Simulation summary

With r2SCAN+rVV10//rev-vdW-DF2, we obtain for Si-terminated IrSi(011) with adsorbed cyclo[C(CH2CH3)CH2CH2CH2CH] (axes b < a < c) (remark: the same calculation in rev-vdW-DF2 missed its lab check on binding energies) a Gibbs adsorption energy within the harmonic approximation at 200 °C and 10 Pa of -0.02 eV, a Gibbs adsorption energy within the harmonic approximation at 300 °C and 10 Pa of 0.27 eV and a Gibbs adsorption energy within the harmonic approximation at 400 °C and 10 Pa of 0.56 eV. With ωB97M-V/SMD//B3LYP-D4, we obtain for the first transition state in the aqueous cleavage of the Si-C bond of Si(OH)3-CH2NH2 (a cluster model of a low-k film, as made or after a plasma) by F⁻ (3 further explicit waters, etchant at 1 mol/L, associative path; at this point: Si-F forms) a Si-C Wiberg bond order (bond to the leaving group) of 0.64, an IAO net charge q(Si) of the central atom of 1.77 e, an IAO atomic charge on the departing C atom of -0.58 e and a bond order (Wiberg) of the nascent Si–F bond of 0.27. With HSE06//r2SCAN+rVV10, we obtain for a rearranged form of amorphous InGaZnO4 with OH, after replacing 1.7 OH per nm² by Cl (1.16 nm² cell) (remark: one patch of a glass that a learned potential made) an E_v of the slab's upper half relative to E_vac of -8.06 eV and a LUMO level of the upper half of the slab relative to vacuum of -4.56 eV. Calculations on an O atom (bonded to 1 Ga and 3 Zn at 1.93 to 2.03 Å) in amorphous GaZnO_x (Ga/Zn = 1/2) (melt-quench model no. 1, without defects) with HSE06 on r2SCAN geometries (remark: such values missed their lab check; a learned potential made the glass) yield a C_Q (e²qQ/h) of ¹⁷O of 1.84 MHz. Calculations on the pre-reaction complex of the gas-phase ligand exchange MoI4 + SiH2Cl2 → MoClI3 + SiH2ClI (triplet multiplicity) with ωB97X-D3(BJ) yield a S − ΣS(free reactants) at 298 K, 1 bar of -136.2 J/(mol K), a net Hirshfeld charge on the first reactant moiety of 0.02 e and a summed atomic spin populations Σρ_spin of the reactant 1 fragment of 2.00. With binary-encounter-Bethe (BEB) theory on Hartree-Fock orbitals with an ωB97M-V threshold, we obtain for gaseous Se(NH2)(NEtMe) (name: amido(ethylmethylamido)selenium) (remark: not checked against measurements) a peak electron-impact total ionization cross section (TICS) of 16.9 Å² and a peak position of the electron-impact ionization cross section of 72 eV. Calculations on TiO2 with a rutile-type crystal structure ((110) film at +2% biaxial strain, space group Ima2, the ideal rutile cell's axes a ≤ b) with GGA-PBEsol (remark: not checked against measurements; functionals disagree on how polar it is; the cell is polar, so this may be a frozen ferroelectric's response; undoped rutile TiO2 comes out much too soft) yield a polarization estimated from nominal ionic charges of 8.4 μC/cm². Calculations on boron substituting for aluminum paired with carbon substituting for nitrogen in wurtzite aluminum nitride (P63mc) (most stable configuration of each charge state) with HSE (remark: not checked against measurements) yield a (0/-1) thermodynamic transition level above the valence band edge of 1.97 eV, a pressure dependence of the (0/-1) level above E_V, d(E_T − E_V)/dP of 4 meV/GPa and a pressure coefficient of E_C − ε(0/-1) of 40 meV/GPa. Calculations on Y-substituted wurtzite Al0.67Sc0.33N (16.7% cation-site substitution) ((0001) film, biaxial strain ε = -1%, one quasi-random cation arrangement in an Al24Sc16Y8N48 cell) with DFT-LDA (remark: the same calculation in r2SCAN+rVV10 missed its lab check) yield an ε_∞ perpendicular to c of 5.88 and a high-frequency relative permittivity ε_∞ along c of 6.11. Calculations on V_O near the a-Al2O3/bixbyite-In2O3(001) interface (2.5 Å into the bixbyite In2O3 from interface 2, total charge 0, reaction: the O vacancy + H2 → 2 H on its cations) with HISS (remark: one path at one site in one model; not checked against measurements) yield a ΔE_IS vs. neutral site + H2(g) of 1.11 eV, an apparent reaction barrier measured from the isolated neutral site and gaseous H2 of 1.43 eV and a final-state energy relative to the isolated neutral site and gas-phase H2 of -0.18 eV. Calculations on gaseous InFI (name: fluoroiodoindium) with r2SCAN-D4//ωB97X-D3(BJ) (remark: not checked against measurements; probably a little low, as the bonds to iodine come out too short) yield an EA_v of 2.53 eV and a VDE (anion) of 3.31 eV. Calculations on an N atom (in C4H12NSi; bonded to 2 C and Si) of the adsorbed product of the step N-H* + SiH2(NEt2)2 → N-SiH2(NEt2)* + HNEt2 on β-Si3N4(0001) with 6.0 NH2 and 6.0 NH per nm² (coverage 0.67 per nm²) with r2SCAN+rVV10 (remark: the product may have lower forms) yield a length of the N–C bond of 1.46 Å, a length of the N–Si bond of 1.73 Å and a height relative to the topmost heavy atom of the surface before adsorption of 2.3 Å. Calculations on an O atom (bonded to 2 In and 1 Ga at 1.90 to 2.13 Å) in amorphous In-Ga-Zn-O (In:Ga:Zn = 3:2:1) (melt-quench model no. 1, without defects) with r2SCAN with semicore states (remark: such values missed their lab check; a learned potential made the glass) yield a C_Q (e²qQ/h) of ¹⁷O of 4.57 MHz. Calculations on a Zn atom (with a share of the trapped electrons; neighbours O at 1.99, 2.13 and 2.22 Å; nearest metal Zn at 2.51 Å; 2.69 Å from the defect) at interstitial H (charge -1; as a hydroxyl; nearest metals Zn at 2.5 Å, Zn at 2.6 Å, Zn at 2.7 Å, Ga at 2.8 Å and Ga at 2.8 Å) in amorphous In-Ga-Zn-O (In:Ga:Zn = 1:3:6) with r²SCAN (remark: such values missed their lab check; a learned potential made the glass; metals trap two of the electrons, and in HSE06 such forms are almost never as stable as charge +1) yield a C_Q(⁶⁷Zn) of 28.3 MHz and an EFG asymmetry parameter η of 0.60. With r2SCAN+rVV10, we obtain for a shorted capacitor of polar (Pca21) Hf0.5Zr0.5O2 (001) between Co-ended CoSi2(001) electrodes (8 cation planes thick, ordered alloy, fluorite-type CoSi2 strained to fit the film, abrupt single-domain model, polarization counted from cubic fluorite, at the interface that the polarization points away from) (remark: not checked against measurements; the electrode is strained by up to 5.1%) an out-of-plane separation Δz between the film's outermost cations and the electrode's terminating plane of 2.41 Å, a first-layer buckling of the electrode of 0.00 Å, a total Bader charge in the interface-side half of the electrode slab of 3.01 e/nm², an avg. Bader charge, outermost film O of -1.25 e and a max. height of film O above the film's terminating cation layer of 1.27 Å. With transition-state theory with Eckart tunneling on ωB97M-V//ωB97X-D3(BJ), we obtain for the gas-phase protolysis SiH3N(CH3)2 + CH3OH → SiH2(N(CH3)2)(OCH3) + H2 (remark: this method missed its lab check on rates) a log10 of the reaction efficiency k/k_coll at 100 °C in the high-pressure limit of -20.8, a log10 of the reaction efficiency k/k_coll at 200 °C in the high-pressure limit of -17.7, a log10 of the reaction efficiency k/k_coll at 300 °C in the high-pressure limit of -15.7 and a log10 of the reaction efficiency k/k_coll at 400 °C in the high-pressure limit of -14.2.